Computed values

NbLaCa2O6 [P21, No. 4], temperature: 300 by Boltzmann equation in PET-MAD, on a structure that the potential relaxed and DFT didn't -> direction-averaged lattice thermal conductivity at 300 K from the phonon BTE with a machine-learning interatomic potential 1.69 W/m-K, MLIP-BTE lattice thermal conductivity κ_L in the best-conducting direction at 300 K 1.94 W/m-K, MLIP-BTE phonon thermal conductivity at 300 K, minimised over all directions 1.45 W/m-K, κ_L anisotropy (max/min) at 300 K from the phonon BTE with an ML potential 1.34, mean phonon thermal conductivity κ_ph at 300 K for isotopically pure material (Boltzmann transport, machine-learned force field) 1.69 W/m-K, mean frequency-normalised phonon linewidth at 300 K from MLIP-based Boltzmann transport 4.6 %
VO2 [Cm, No. 8] by r²SCAN+U -> highest magnetic moment on any atom 0.97 μB, magnetisation μ_0M 0.40 T, energy change from FM to the most stable non-FM ordering 41.3 meV per magnetic atom
Li4MgF6 [C2] by DFT-HSE06 -> computed smallest valence-to-conduction band separation at the same k-point 10.66 eV
LaNBr [C2/m, No. 12] by r²SCAN+rVV10 -> shear modulus 20 GPa, modulus of elasticity in tension 51 GPa